Simulation summary

1. gaseous IrS2⁺, singlet, rearranged, cation of: iridium disulfide: PBE0-D3(BJ)//ωB97X-D3(BJ) (remark: a ground state's spin is unsure) singlet–triplet electronic energy gap (E_T − E_S) -0.03 eV